First-principles data

Task: estimate the r2SCAN+rVV10 result for SnTeS₄ (P2/m).
Answer: atomic volume 23.9 Å³ per atom